Calculated properties

At the a test of r2SCAN+U's magnetic order (no splitting calculated) level, hexagonal Ni$_6$FeO$_7$ in P6$_3$/mmc, No. 194 (remark: not an altermagnet) shows an average altermagnetic spin splitting (HSE06) of 0.000 eV.
According to a test of r2SCAN+U's magnetic order (no splitting calculated), monoclinic AlV$_2$O$_4$ in C2/m, No. 12 (remark: not an altermagnet) has an average altermagnetic spin splitting (HSE06) of 0.000 eV.